With DFT-HSE06, we obtain for Al<sub>2</sub>SeTe<sub>2</sub> (space group Cc) a calculated band gap of 2.16 eV.